[r2SCAN + spin-orbit coupling] α-GeS, valence-band holes: peak relaxation-time-normalized power factor at 300 K with S at least 100 μV K⁻¹ in absolute value = 6.0 ×10¹⁰ W/(m K² s)
[r2SCAN meta-GGA] scheelite-type ZrGeO4: electronic part of the relative permittivity (εel) = 4.53, vibrational part of the static dielectric constant = 12.6, refractive index = 2.13, birefringence δ = 0.058, R (below Eg) = 0.130, electronic polarizability = 8.12 Å³ per formula unit
[r2SCAN + spin-orbit coupling] SrSbSe2F (space group No. 129) (remark: The undoped crystal's own electrons and holes change the coefficient by 10 μV/K or more up to 10¹⁹ per cm³ at 300 K, up to 10¹⁹ at 600 K and up to 10²⁰ at 900 K, and the second set's often at heavier doping and lower temperature too. Those values, of which some even have their sign reversed, hang on the gap, and on giving electrons and holes the same relaxation time. r2SCAN usually makes a gap too narrow. HSE06 gives these bands a gap of 0.06 eV): intrinsic a-axis conductivity normalised by the relaxation time τ at 300 K = 5.1 ×10¹⁸ per Ω m s, intrinsic a-axis conductivity normalised by the relaxation time τ at 600 K = 12 ×10¹⁸ per Ω m s, intrinsic a-axis conductivity normalised by the relaxation time τ at 900 K = 21 ×10¹⁸ per Ω m s, σcc/τ at zero doping and T = 300 K = 0.0017 ×10¹⁸ per Ω m s, σcc/τ at zero doping and T = 600 K = 0.0039 ×10¹⁸ per Ω m s, σcc/τ at zero doping and T = 900 K = 0.0078 ×10¹⁸ per Ω m s
[r2SCAN+U] Bi2CoAlO6 (space group R3) (remark: signs depend on the cell's orientation): piezoelectric strain coefficient d11 = 2.0 pC/N, piezoelectric strain coefficient d14 = -1.5 pC/N, piezoelectric strain coefficient d15 = 50.4 pC/N, piezoelectric strain coefficient d22 = 13.2 pC/N, piezoelectric strain coefficient d31 = 1.6 pC/N, piezoelectric strain coefficient d33 = 17.8 pC/N
[r2SCAN meta-GGA] BaRuTeO6 (space group No. 149): root-mean-square displacement of Ba along one axis at 0 K = 0.039 Å, root-mean-square displacement of Ru along one axis at 0 K = 0.032 Å, root-mean-square displacement of Te along one axis at 0 K = 0.031 Å, root-mean-square displacement of O along one axis at 0 K = 0.058 Å
[r2SCAN + spin-orbit coupling] Ag3Hg2In3Te8 (space group No. 81), valence-band holes (remark: The undoped crystal's own electrons and holes change the coefficient by 10 μV/K or more up to 10¹⁸ per cm³ at 300 K, up to 10¹⁹ at 600 K and up to 10¹⁹ at 900 K, and the second set's often at heavier doping and lower temperature too. Those values, of which some even have their sign reversed, hang on the gap, and on giving electrons and holes the same relaxation time. r2SCAN usually makes a gap too narrow. HSE06 gives these bands a gap of 0.48 eV): maximum PF/τ at 300 K = 4.9 ×10¹⁰ W/(m K² s), maximum PF/τ at 600 K = 14 ×10¹⁰ W/(m K² s), maximum PF/τ at 900 K = 23 ×10¹⁰ W/(m K² s)
[HSE06 + spin-orbit coupling] CuZnGaSe3 (space group Cm): thermoelectric power of the undoped crystal at 600 K = -593 μV/K, thermoelectric power of the undoped crystal at 900 K = -395 μV/K
[r2SCAN+U] MnVO3 (space group No. 2), at 600 K: κL = 4.0 W/mK, kL (no isotope scattering) = 4.0 W/mK, phonon thermal conductivity for a grain size of 100 nm = 3.3 W/mK, thermal diffusivity of the lattice = 1.1 mm²/s, volumetric specific heat at constant volume = 3.63 MJ/(m³ K), heat-capacity-weighted mean anharmonic linewidth relative to frequency (%) = 5.0
[r2SCAN meta-GGA] Na4MgSi2Se6 (space group C2) (remark: signs depend on the cell's orientation): lattice contribution to the linear electro-optic coefficient r22 = -0.09 pm/V, lattice contribution to the linear electro-optic coefficient r61 = 0.41 pm/V, lattice contribution to the linear electro-optic coefficient r32 = -0.04 pm/V, lattice contribution to the linear electro-optic coefficient r41 = -0.24 pm/V, lattice contribution to the linear electro-optic coefficient r52 = 0.25 pm/V, lattice contribution to the linear electro-optic coefficient r43 = 0.14 pm/V
[r2SCAN and HSE06] NH4GdP4O12 (space group No. 15): low-frequency dielectric constant = 6.5
[r2SCAN meta-GGA] β-Li3PO4 (space group Pmn21): constant-volume specific heat (Cv, 298 K) = 1.11 J/(g K)
[r2SCAN meta-GGA] Na4SiO4 (space group No. 2): vib. free energy (50 K) = 66 meV atom⁻¹, vib. free energy (100 K) = 64 meV atom⁻¹, vib. free energy (200 K) = 55 meV atom⁻¹, vib. free energy (298 K) = 37 meV atom⁻¹, vib. free energy (600 K) = -52 meV atom⁻¹, vib. free energy (1000 K) = -226 meV atom⁻¹
[r2SCAN + spin-orbit coupling] half-Heusler ScAuSn, n-type carriers (remark: The undoped crystal's own electrons and holes change the coefficient by 10 μV/K or more up to 10¹⁹ per cm³ at 300 K, up to 10²⁰ at 600 K and up to 10²⁰ at 900 K, and the second set's often at heavier doping and lower temperature too. Those values hang on the gap, and on giving electrons and holes the same relaxation time. r2SCAN usually makes a gap too narrow. HSE06 gives these bands a gap of 0.17 eV): Seebeck coefficient α for a doping density of 1e+18/cm³ at 300 K = -47 μV/K, Seebeck coefficient α for a doping density of 1e+19/cm³ at 300 K = -206 μV/K, Seebeck coefficient α for a doping density of 1e+20/cm³ at 300 K = -167 μV/K, Seebeck coefficient α for a doping density of 1e+21/cm³ at 300 K = -45 μV/K
[r2SCAN + spin-orbit coupling] BaSn2S5 (space group No. 56), valence-band holes: Seebeck coefficient α for a doping density of 1e+18/cm³ at 900 K = 788 μV/K, Seebeck coefficient α for a doping density of 1e+19/cm³ at 900 K = 590 μV/K, Seebeck coefficient α for a doping density of 1e+20/cm³ at 900 K = 392 μV/K, Seebeck coefficient α for a doping density of 1e+21/cm³ at 900 K = 193 μV/K
[r2SCAN meta-GGA] argyrodite Li6O(PO4)Br (remark: without LO-TO splitting): ω_max(Γ) = 1033 cm⁻¹
[r2SCAN + spin-orbit coupling] KNO3-IV, valence-band holes (remark: The holes are so heavy that they may hop rather than move in bands, which the calculation assumes): Seebeck coefficient α for a doping density of 1e+18/cm³ at 900 K = 868 μV/K, Seebeck coefficient α for a doping density of 1e+19/cm³ at 900 K = 669 μV/K, Seebeck coefficient α for a doping density of 1e+20/cm³ at 900 K = 470 μV/K, Seebeck coefficient α for a doping density of 1e+21/cm³ at 900 K = 270 μV/K
[r2SCAN + spin-orbit coupling] CsBr3 (space group No. 62), valence-band holes: Seebeck coefficient α for a doping density of 1e+18/cm³ at 600 K = 754 μV/K, Seebeck coefficient α for a doping density of 1e+19/cm³ at 600 K = 555 μV/K, Seebeck coefficient α for a doping density of 1e+20/cm³ at 600 K = 356 μV/K, Seebeck coefficient α for a doping density of 1e+21/cm³ at 600 K = 153 μV/K
[r2SCAN meta-GGA] La2PN (space group No. 13), at 600 K: intragrain lattice thermal conductivity along a for a grain size of 100 nm = 1.1 W/mK, single-grain lattice thermal conductivity κl (b axis, 100 nm grain) = 0.99 W/mK, lattice thermal conductivity κL of an individual 100 nm crystallite along the c axis = 1.9 W/mK
[r2SCAN meta-GGA] Ba2LaTaO6 (space group No. 12): phonon cutoff frequency = 785 cm⁻¹
[r2SCAN meta-GGA] Ta2Rh2GaSb (space group I-42d) (remark: without LO-TO splitting): ω_max(Γ) = 244 cm⁻¹
[r2SCAN meta-GGA] orthorhombic BaSi2 (space group No. 62), at 600 K: phonon frequency below which 50% of the heat is carried = 31 cm⁻¹, phonon frequency below which 90% of the heat is carried = 70 cm⁻¹
[r2SCAN meta-GGA] BiIn3Te2 (space group No. 139): electron-phonon interaction constant λel-ph = 0.61, share of the total EPC constant due to the three lowest-frequency phonon branches = 23 %, Tc = 1.4 K, superconducting Tc from anisotropic theory = 1.5 K, McMillan Tc = 1.6 K, Allen–Dynes Tc = 1.6 K
[r2SCAN+rVV10] MnIn2Se2S2 (space group C2), at 300 K: lattice thermal conductivity κL in the a direction = 4.3 W/mK, b-axis lattice thermal conductivity = 5.2 W/mK, lattice part of the thermal conductivity along c = 4.4 W/mK
[r2SCAN+U] monoclinic Ba2CoSi2O7, at 300 K: lattice thermal conductivity κL in the a direction = 3.2 W/mK, b-axis lattice thermal conductivity = 2.5 W/mK, lattice part of the thermal conductivity along c = 3.2 W/mK
[r2SCAN meta-GGA] CuRuF7 (space group No. 74): vib. free energy (50 K) = 55 meV atom⁻¹, vib. free energy (100 K) = 52 meV atom⁻¹, vib. free energy (200 K) = 37 meV atom⁻¹, vib. free energy (298 K) = 14 meV atom⁻¹, vib. free energy (600 K) = -93 meV atom⁻¹, vib. free energy (1000 K) = -293 meV atom⁻¹
[r2SCAN + spin-orbit coupling] SrB12H12 (space group P31c), holes (remark: The holes are so heavy that they may hop rather than move in bands, which the calculation assumes): Seebeck coefficient α for a doping density of 1e+18/cm³ at 300 K = 795 μV/K, Seebeck coefficient α for a doping density of 1e+19/cm³ at 300 K = 597 μV/K, Seebeck coefficient α for a doping density of 1e+20/cm³ at 300 K = 399 μV/K, Seebeck coefficient α for a doping density of 1e+21/cm³ at 300 K = 202 μV/K
[r2SCAN + spin-orbit coupling] α-UOF4, valence-band holes (remark: The holes are so heavy that they may hop rather than move in bands, which the calculation assumes): Seebeck coefficient α for a doping density of 1e+18/cm³ at 600 K = 867 μV/K, Seebeck coefficient α for a doping density of 1e+19/cm³ at 600 K = 669 μV/K, Seebeck coefficient α for a doping density of 1e+20/cm³ at 600 K = 470 μV/K, Seebeck coefficient α for a doping density of 1e+21/cm³ at 600 K = 270 μV/K
[r2SCAN+rVV10] GeSiSe3 (space group No. 162), at 300 K (remark: metallic, and in good metals electrons carry most of the heat; the lattice part leaves out scattering by electrons, so may be too high): κL = 2.7 W/mK, kL (no isotope scattering) = 2.7 W/mK, phonon thermal conductivity for a grain size of 100 nm = 1.9 W/mK, thermal diffusivity of the lattice = 1.6 mm²/s, volumetric specific heat at constant volume = 1.64 MJ/(m³ K), heat-capacity-weighted mean anharmonic linewidth relative to frequency (%) = 2.7
[r2SCAN+rVV10] galena (PbS) (space group Fm-3m): spontaneous polarization = 0.0 μC cm⁻²
[r2SCAN+rVV10] BSeF (space group No. 156), at 600 K: frequency below which phonons contribute 50% of κL in 100 nm grains = 81 cm⁻¹, frequency below which phonons contribute 90% of κL in 100 nm grains = 163 cm⁻¹
[r2SCAN meta-GGA] monazite-type SrCrO4: constant-volume specific heat (Cv, 298 K) = 0.543 J/(g K)
[r2SCAN meta-GGA] BaCdPF (space group No. 129): phonon cutoff frequency = 338 cm⁻¹, highest zone-centre LO frequency = 338 cm⁻¹, mean vibrational frequency = 159 cm⁻¹, Debye temperature from the first moment of the phonon density of states = 304 K, widest gap in the phonon density of states = 33 cm⁻¹, zero-point vibrational energy (ZPVE) = 29.5 meV atom⁻¹